DFT results

Crystal & Symmetry & Functional & Polycrystalline shear wave velocity [km/s] & Elastic-constant Debye temperature T$_D$ [K] \\
\hline
Cs$_4$CrSe$_2$S$_2$ & C2, No. 5 & PET-OMat-S (machine-learned potential) & 1.210 & 117.5 \\